Computed values

Within rigid-ion Morse (force field), Mg7MnO8 in P4/mmm (+1% uniaxial strain along [110], other dimensions held) is found to have a total energy per atom referenced to zero strain of 0.859 meV per atom and an applied uniaxial stress (σ > 0 for tension) of 2.814 GPa. Within MACE-MPA-0 (machine-learned potential), NiF₃ in Pm3̄m is found to have a Hill shear modulus of 34.30 GPa, a Young's modulus (Voigt–Reuss–Hill average) of 83.66 GPa, an elastic stiffness c11 of 135.5 GPa, an elastic stiffness c12 of 6.85 GPa, an elastic stiffness c44 of 21.88 GPa and a polycrystalline Poisson's ratio ν (Hill average) of 0.220. Ti2NbSb in P4/mmm was studied in RPA@r2SCAN, where its formation energy from the elements equals -0.40 eV atom⁻¹. CuAgCdGeSe2Te2 in P1 (-1% uniaxial strain along [010]) was studied in DFT-r2SCAN, where its lattice constant a equals 6.111 angstrom, its b equals 6.045 angstrom, its lattice constant c equals 7.246 angstrom, its theoretical density equals 5.841 g/cc, its average nearest-neighbor distance equals 2.511 angstrom and its shortest Ag nearest-neighbour distance equals 2.622 angstrom. Ta₂Cd in I4/mmm was studied in DFT-PBEsol, where its elastic stiffness c44 equals 92.23 GPa. A two-dimensional crystal of GeSb₂Te₄ (+1% uniaxial strain along a shortest lattice vector) was studied in DFT (LDA) (remark: doubtful: the gap is so narrow that the bands may be inverted), where its direction-averaged hole mass mh (harmonic mean) equals 0.222 m₀. Within optPBE-vdW, Mg6Ni8ZnCd in Cmmm (remark: doubtful: it includes the strain energy of another functional's geometry) is found to have a formation energy from the elements of -0.18 eV atom⁻¹. Within WC, NiSiP₂ in P4̄m2 (C222 order) is found to have an average DOS within approximately ±0.4 eV of the Fermi level of 0.407 states/eV per atom. Co2PtNi in Pmmm was studied in SOGGA (remark: doubtful), where its MAE (positive for easy axis) equals 0.513 meV per atom and its uniaxial magnetocrystalline anisotropy constant Ku (positive for easy axis) equals 7.073 MJ/m³. InAl₂N₂As in P3m1 was studied in DFT-r2SCAN, where its formation energy from the elements equals -0.49 eV atom⁻¹. Within DFT-r2SCAN, Rh₅Al₃ in Cmmm (+1% biaxial strain in the (001) plane) is found to have an average DOS within approximately ±0.2 eV of the Fermi level of 0.538 states/eV per atom, a total energy per atom referenced to zero strain of 2.840 meV per atom and an average in-plane stress (tensile positive) of 3.403 GPa. Within r2SCAN+D3(BJ), C₈H₂₀AuF₆N₄P in C2/m (at 2 GPa) (remark: doubtful) is found to have a conduction-band effective mass of 1.66 m₀. C14H12F12I2N2 in P-1 (at 6 GPa) was studied in HISS (remark: doubtful), where its direction-averaged hole mass mh (harmonic mean) equals 3.007 m₀. Within r2SCAN+D3(BJ), In₃Ga₃AsN₅ in Pm is found to have a cell volume per atom of 15.4 Å3/atom. LiZrIrSn in F4̄3m was studied in BLYP, where its direction-averaged hole mass mh (harmonic mean) equals 0.683 m₀, its Hill shear modulus equals 59.52 GPa, its Young's modulus (Voigt–Reuss–Hill average) equals 154.4 GPa, its elastic stiffness c11 equals 178.0 GPa and its elastic stiffness c12 equals 101.6 GPa. Within MACE-MPA-0 (machine-learned potential), Ga₅AsSb₄ in I4̄ (+1.5% biaxial strain in the (110) plane, other dimensions held) is found to have a total energy per atom referenced to zero strain of 4.453 meV per atom and an average in-plane stress (tensile positive) of 1.614 GPa. Within TPSSh, CuCNS in P6₃mc is found to have a strong-absorption edge at α = 10 × 10⁴ cm⁻¹ of 3.930 eV, a spectral reflectance at 589 nm of 15.04 %, a real refractive index (589 nm) of 2.267, an extinction coefficient at 589 nm of 0.000, a real refractive index (193 nm) of 1.482 and an extinction coefficient at 193 nm of 1.071. Within DFT-r2SCAN, Cd₂Be₃O₅ in I4̄m2 (remark: doubtful) is found to have a direction-averaged hole mass mh (harmonic mean) of 0.832 m₀. Within r2SCAN+rVV10, Ti2SnS3Se3 in P3m1 (-1% uniaxial strain along [1-100]) is found to have an average DOS within approximately ±0.2 eV of the Fermi level of 0.135 states/eV per atom, a total energy per atom referenced to zero strain of 0.883 meV per atom and an applied uniaxial stress (σ > 0 for tension) of -1.261 GPa. CoSi₄O₁₀ in P4/ncc was studied in r2SCAN+rVV10, where its maximum local spin moment equals 2.090 Bohr magnetons. Within PET-OMat-S (machine-learned potential), NbNi4Al in F-43m is found to have a lowest zone-center optical phonon frequency (negative if imaginary) of -38.12 cm^-1. Mg6Pd4ZnCdSi4 in Cm was studied in DFT-PBEsol, where its average DOS within approximately ±0.4 eV of the Fermi level equals 0.276 states/eV per atom. Ga₄PAsSb₂ in Cm (+4.5% shear strain between [001] and [010]) was studied in DFT-PBEsol, where its total energy per atom referenced to zero strain equals 5.835 meV per atom and its shearing stress equals 1.686 GPa. Within HSE06+D3(BJ), C6N4 in Pm-3m is found to have a cell volume per atom of 6.4 Å3/atom. LaScAl₂O₆ in Imm2 (+1.6% biaxial strain in the (001) plane, other dimensions held) was studied in vdW-DF, where its direction-averaged hole mass mh (harmonic mean) equals 1.196 m₀. Within DFT-HSE06, KMgBiI₆ in P312 (+0.5% biaxial strain in the (0001) plane) is found to have a calculated band gap of 3.60 eV. CrMnO₂F₂ in Cmmm was studied in r2SCAN+rVV10, where its formation energy from the elements equals -2.57 eV atom⁻¹. Within DFT-HSE06, Cr6GaP in Pm-3 is found to have a cell volume per atom of 11.1 Å3/atom. NiAgIr₆ in P4/mmm (on the lattice of PtAgIr6) was studied in HSE12s, where its calculated band gap equals 0.00 eV. K2N2F in C2/m was studied in PET-MAD-S 1.6 (machine-learned potential), where its bulk elastic modulus equals 26 GPa. Within optB88-vdW+U+SOC, Ba₂UAu₂S₅ in C2/m is found to have a conduction-band effective mass of 0.40 m₀. Within HSE06+D3, C₂₆H₃₄N₄ in P1̄ (at 3 GPa) is found to have a calculated band gap of 2.17 eV.